Calculated properties

tetrataenite (NiFe), +1.5% [001] uniaxial strain by r2SCAN meta-GGA => N(E) within ~0.2 eV of EF 0.613 states/eV per atom, mean Fermi velocity ⟨vF⟩ 5.042 10⁵ m/s, spin polarization near the Fermi level -51.79 %, maximum spin magnetic moment on a single atom 2.936 Bohr magnetons [expt.: unstrained Fe0.5Ni0.5 (alloy, Fm-3m): ordered moment 2.54 μB (single crystal, for Fe, 300 K, disordered, neutron scattering)]
ordered PtNiSi0.5Ge1.5 (Pm) by RPBE (remark: doubtful: it includes the strain energy of another functional's geometry) => ΔEf -0.38 eV per atom